Calculated properties

Q: What does HSE give for Se2 Si1 [Pna2<sub>1</sub>]?
A: The calculated min. direct gap is 3.27 eV and the calculated SOC-corrected band gap is 3.10 eV.
When Se2 Si1 (phase not stated) is measured, the band gap is 2.4 eV.